crystal, method, calculated Eg^dir [eV]
NASICON-type RbSn₂P₃O₁₂, HSE06@PBE, 5.714